Computed values

La2NiCoO6 (R-3)
functional: r2SCAN+U
per-axis rms displacement of La atoms from equilibrium at 298 K: 0.072 angstrom
per-axis rms displacement of Ni atoms from equilibrium at 298 K: 0.060 angstrom
per-axis rms displacement of Co atoms from equilibrium at 298 K: 0.054 angstrom
per-axis rms displacement of O atoms from equilibrium at 298 K: 0.089 angstrom

GeSiAsP (P3m1)
functional: r2SCAN+rVV10
per-axis rms displacement of Ge atoms from equilibrium at 298 K: 0.100 angstrom
per-axis rms displacement of Si atoms from equilibrium at 298 K: 0.097 angstrom
per-axis rms displacement of As atoms from equilibrium at 298 K: 0.102 angstrom
per-axis rms displacement of P atoms from equilibrium at 298 K: 0.098 angstrom

VP2O7 (Fdd2)
functional: r2SCAN+U
per-axis rms displacement of V atoms from equilibrium at 298 K: 0.088 angstrom
per-axis rms displacement of P atoms from equilibrium at 298 K: 0.082 angstrom
per-axis rms displacement of O atoms from equilibrium at 298 K: 0.114 angstrom

Ba2SiSe2S2 (P2_1/m)
functional: r2SCAN+rVV10
per-axis rms displacement of Ba atoms from equilibrium at 298 K: 0.128 angstrom
per-axis rms displacement of Si atoms from equilibrium at 298 K: 0.108 angstrom
per-axis rms displacement of Se atoms from equilibrium at 298 K: 0.121 angstrom
per-axis rms displacement of S atoms from equilibrium at 298 K: 0.143 angstrom

CsNaGa2H8 (R-3)
functional: DFT-r2SCAN
per-axis rms displacement of Cs atoms from equilibrium at 298 K: 0.191 angstrom
per-axis rms displacement of Na atoms from equilibrium at 298 K: 0.203 angstrom
per-axis rms displacement of Ga atoms from equilibrium at 298 K: 0.185 angstrom
per-axis rms displacement of H atoms from equilibrium at 298 K: 0.269 angstrom

CaScS2F (P4/nmm)
functional: DFT-r2SCAN
per-axis rms displacement of Ca atoms from equilibrium at 298 K: 0.090 angstrom
per-axis rms displacement of Sc atoms from equilibrium at 298 K: 0.092 angstrom
per-axis rms displacement of S atoms from equilibrium at 298 K: 0.092 angstrom
per-axis rms displacement of F atoms from equilibrium at 298 K: 0.094 angstrom

Mg3ZnSe4 (P-43m)
functional: r2SCAN+rVV10
per-axis rms displacement of Mg atoms from equilibrium at 298 K: 0.122 angstrom
per-axis rms displacement of Zn atoms from equilibrium at 298 K: 0.124 angstrom
per-axis rms displacement of Se atoms from equilibrium at 298 K: 0.112 angstrom

ZrNiSn half-Heusler
functional: DFT-r2SCAN
per-axis rms displacement of Zr atoms from equilibrium at 298 K: 0.064 angstrom
per-axis rms displacement of Ni atoms from equilibrium at 298 K: 0.068 angstrom
per-axis rms displacement of Sn atoms from equilibrium at 298 K: 0.065 angstrom

ThCr2Si2-type BaCu2S2
functional: DFT-r2SCAN
per-axis rms displacement of Ba atoms from equilibrium at 298 K: 0.109 angstrom
per-axis rms displacement of Cu atoms from equilibrium at 298 K: 0.134 angstrom
per-axis rms displacement of S atoms from equilibrium at 298 K: 0.096 angstrom

Mn3InC (Pm-3m)
functional: DFT-r2SCAN
per-axis rms displacement of Mn atoms from equilibrium at 298 K: 0.076 angstrom
per-axis rms displacement of In atoms from equilibrium at 298 K: 0.076 angstrom
per-axis rms displacement of C atoms from equilibrium at 298 K: 0.072 angstrom

LaZrF7 (P21)
functional: DFT-r2SCAN
per-axis rms displacement of La atoms from equilibrium at 298 K: 0.085 angstrom
per-axis rms displacement of Zr atoms from equilibrium at 298 K: 0.085 angstrom
per-axis rms displacement of F atoms from equilibrium at 298 K: 0.157 angstrom

RbNdW2O8 (C2/c)
functional: DFT-r2SCAN
per-axis rms displacement of Rb atoms from equilibrium at 298 K: 0.111 angstrom
per-axis rms displacement of Nd atoms from equilibrium at 298 K: 0.068 angstrom
per-axis rms displacement of W atoms from equilibrium at 298 K: 0.065 angstrom
per-axis rms displacement of O atoms from equilibrium at 298 K: 0.090 angstrom

BaCuO2 (Cmcm)
functional: DFT-r2SCAN
per-axis rms displacement of Ba atoms from equilibrium at 298 K: 0.102 angstrom
per-axis rms displacement of Cu atoms from equilibrium at 298 K: 0.085 angstrom
per-axis rms displacement of O atoms from equilibrium at 298 K: 0.099 angstrom

MnCu3 (Pm-3m)
functional: DFT-r2SCAN
per-axis rms displacement of Mn atoms from equilibrium at 298 K: 0.080 angstrom
per-axis rms displacement of Cu atoms from equilibrium at 298 K: 0.087 angstrom

Ba3MgRu2O9 (P-3m1)
functional: DFT-r2SCAN
per-axis rms displacement of Ba atoms from equilibrium at 298 K: 0.071 angstrom
per-axis rms displacement of Mg atoms from equilibrium at 298 K: 0.073 angstrom
per-axis rms displacement of Ru atoms from equilibrium at 298 K: 0.052 angstrom
per-axis rms displacement of O atoms from equilibrium at 298 K: 0.079 angstrom

LiH2AsO4 (Pna21)
functional: DFT-r2SCAN
per-axis rms displacement of Li atoms from equilibrium at 298 K: 0.126 angstrom
per-axis rms displacement of H atoms from equilibrium at 298 K: 0.166 angstrom
per-axis rms displacement of As atoms from equilibrium at 298 K: 0.106 angstrom
per-axis rms displacement of O atoms from equilibrium at 298 K: 0.136 angstrom

Mg2CdTeSe2 (Cmc2_1)
functional: r2SCAN+rVV10
per-axis rms displacement of Mg atoms from equilibrium at 298 K: 0.132 angstrom
per-axis rms displacement of Cd atoms from equilibrium at 298 K: 0.145 angstrom
per-axis rms displacement of Te atoms from equilibrium at 298 K: 0.126 angstrom
per-axis rms displacement of Se atoms from equilibrium at 298 K: 0.121 angstrom

thenardite-type Cd2SiO4
functional: DFT-r2SCAN
per-axis rms displacement of Cd atoms from equilibrium at 298 K: 0.087 angstrom
per-axis rms displacement of Si atoms from equilibrium at 298 K: 0.071 angstrom
per-axis rms displacement of O atoms from equilibrium at 298 K: 0.091 angstrom

Ba3Al2Ge2 (Immm)
functional: DFT-r2SCAN
per-axis rms displacement of Ba atoms from equilibrium at 298 K: 0.112 angstrom
per-axis rms displacement of Al atoms from equilibrium at 298 K: 0.107 angstrom
per-axis rms displacement of Ge atoms from equilibrium at 298 K: 0.108 angstrom

K4ZnAs2 (R-3m)
functional: r2SCAN+rVV10
per-axis rms displacement of K atoms from equilibrium at 298 K: 0.180 angstrom
per-axis rms displacement of Zn atoms from equilibrium at 298 K: 0.143 angstrom
per-axis rms displacement of As atoms from equilibrium at 298 K: 0.152 angstrom

SrNi2Al9 (P6/mmm)
functional: DFT-r2SCAN
per-axis rms displacement of Sr atoms from equilibrium at 298 K: 0.119 angstrom
per-axis rms displacement of Ni atoms from equilibrium at 298 K: 0.070 angstrom
per-axis rms displacement of Al atoms from equilibrium at 298 K: 0.091 angstrom

Ba2SrUO6 (P2_1/c)
functional: DFT-r2SCAN
per-axis rms displacement of Ba atoms from equilibrium at 298 K: 0.097 angstrom
per-axis rms displacement of Sr atoms from equilibrium at 298 K: 0.080 angstrom
per-axis rms displacement of U atoms from equilibrium at 298 K: 0.064 angstrom
per-axis rms displacement of O atoms from equilibrium at 298 K: 0.117 angstrom

K2CdSb(SH)S3 (P-1)
functional: r2SCAN+rVV10
per-axis rms displacement of K atoms from equilibrium at 298 K: 0.169 angstrom
per-axis rms displacement of Cd atoms from equilibrium at 298 K: 0.141 angstrom
per-axis rms displacement of Sb atoms from equilibrium at 298 K: 0.126 angstrom
per-axis rms displacement of H atoms from equilibrium at 298 K: 0.260 angstrom
per-axis rms displacement of S atoms from equilibrium at 298 K: 0.152 angstrom

Al10Ge2O19 (Cmc2_1)
functional: DFT-r2SCAN
per-axis rms displacement of Al atoms from equilibrium at 298 K: 0.064 angstrom
per-axis rms displacement of Ge atoms from equilibrium at 298 K: 0.061 angstrom
per-axis rms displacement of O atoms from equilibrium at 298 K: 0.076 angstrom

CaSnS2F (P4/nmm)
functional: r2SCAN+rVV10
per-axis rms displacement of Ca atoms from equilibrium at 298 K: 0.092 angstrom
per-axis rms displacement of Sn atoms from equilibrium at 298 K: 0.093 angstrom
per-axis rms displacement of S atoms from equilibrium at 298 K: 0.103 angstrom
per-axis rms displacement of F atoms from equilibrium at 298 K: 0.095 angstrom

Ga4SnS7 (Pc)
functional: DFT-r2SCAN
per-axis rms displacement of Ga atoms from equilibrium at 298 K: 0.107 angstrom
per-axis rms displacement of Sn atoms from equilibrium at 298 K: 0.143 angstrom
per-axis rms displacement of S atoms from equilibrium at 298 K: 0.119 angstrom

Ni3Ti-type TiPd3
functional: DFT-r2SCAN
per-axis rms displacement of Ti atoms from equilibrium at 298 K: 0.078 angstrom
per-axis rms displacement of Pd atoms from equilibrium at 298 K: 0.071 angstrom

Ba2NbVO6 (I4/mmm)
functional: r2SCAN+U
per-axis rms displacement of Ba atoms from equilibrium at 298 K: 0.076 angstrom
per-axis rms displacement of Nb atoms from equilibrium at 298 K: 0.055 angstrom
per-axis rms displacement of V atoms from equilibrium at 298 K: 0.058 angstrom
per-axis rms displacement of O atoms from equilibrium at 298 K: 0.077 angstrom

YAlS3 (Pnma)
functional: DFT-r2SCAN
per-axis rms displacement of Y atoms from equilibrium at 298 K: 0.091 angstrom
per-axis rms displacement of Al atoms from equilibrium at 298 K: 0.092 angstrom
per-axis rms displacement of S atoms from equilibrium at 298 K: 0.086 angstrom

KGe3As3 (Pnma)
functional: r2SCAN+rVV10
per-axis rms displacement of K atoms from equilibrium at 298 K: 0.168 angstrom
per-axis rms displacement of Ge atoms from equilibrium at 298 K: 0.114 angstrom
per-axis rms displacement of As atoms from equilibrium at 298 K: 0.112 angstrom

fcc Ca (Fm-3m)
functional: DFT-r2SCAN
per-axis rms displacement of Ca atoms from equilibrium at 298 K: 0.153 angstrom

Sr7H12Cl2 (P-6)
functional: DFT-r2SCAN
per-axis rms displacement of Sr atoms from equilibrium at 298 K: 0.094 angstrom
per-axis rms displacement of H atoms from equilibrium at 298 K: 0.161 angstrom
per-axis rms displacement of Cl atoms from equilibrium at 298 K: 0.112 angstrom